First-principles data

1. TiAlNb2C4 (P-1), neutral vacant Ti site, calculated in a cell of 32 atoms: LDA density of states N(E) averaged over approximately EF ± 0.4 eV 0.290 states/eV per atom
2. HfPd5Cu2 (C2/m), neutral Pd vacancy (next to 4 Cu, 2 Hf and 6 Pd), 32-atom cell: optB88-vdW density of states N(E) averaged over approximately EF ± 0.4 eV 0.294 states/eV per atom
3. TaRhCu4 (F-43m), neutral Cu antisite on the Ta site, calculated in a cell of 24 atoms: GGA-PBEsol density of states N(E) averaged over approximately EF ± 0.4 eV 0.510 states/eV per atom
4. VTa2NbC4 (R-3m), W substituting for Nb, 1 in every 4 substituted: HSE density of states N(E) averaged over approximately EF ± 0.4 eV 0.295 states/eV per atom